formula & space group & case & theory & remark & change in energy per interstitial (if begun instead on the site that a learned potential chose) [eV] & change in energy per interstitial (if begun instead near sites of Co, with those atoms pushed between the sites) [eV] \\
\hline
CoSi$_{2}$ & Fm$\bar{3}$m, #225 & randomly distributed C interstitials, 2.9 per 100 host sites, initial site from a DFT search & LDA on PBEsol geometries & the interstitials may not be on their most stable site & 0.09 & -0.14 \\